Calculated properties

At the LDA+SOC level, tetragonal TaMoVCrC2 (P4mm) (+1% uniaxial strain along [110]) shows an average DOS within approximately ±0.2 eV of the Fermi level of 0.546 states/eV per atom.